DFT results

Crystal  Symmetry  Theory  PBEsol Reuss bulk modulus KR at room temperature [GPa]
SrEuTi2O5  P4/mmm  PBEsol, Reuss's bound at 300 K  136
PdP2  I-42d  PBEsol, Reuss's bound at 300 K  123
dysprosium copper phosphide Dy2CuP2  P6_3/mmc  PBEsol, Reuss's bound at 300 K  106
molybdenum aluminum silicide MoAlSi  P3_212  PBEsol, Reuss's bound at 300 K  181.9